Calculated properties

According to rev-vdW-DF2, CoCl adsorbed on H-precovered (10.8 nm⁻²) Si-terminated CoSi2(111) (supercell area of 1.12 nm²) has a minimum bond length from adsorbed-species cobalt to surface silicon of 2.27 Å, a shortest adsorbate-surface Co-Co bond length of 2.55 Å, a minimum bond length from adsorbed-species chlorine to surface silicon of 2.24 Å and a d_Co–Cl of the adsorbed species of 2.39 Å.

At the rev-vdW-DF2 level, Co(tmeda)Cl2 adsorbed on Co/Si-terminated CoSi(100) precovered with 2.6 N(CH3)2 per nm² (1.56 nm² cell, tmeda: tetramethylethylenediamine) (remark: an adsorbed state may be short-lived) shows a minimum bond length from adsorbed-species cobalt to surface silicon of 2.22 Å, a shortest adsorbate-surface Co-Co bond length of 2.59 Å, a minimum bond length from adsorbed-species nitrogen to surface cobalt of 2.23 Å, a minimum bond length from adsorbed-species chlorine to surface cobalt of 2.27 Å, a length of the longest C-N bond within the adsorbed species of 1.49 Å and a carbon–carbon bond length in the adsorbate of 1.52 Å.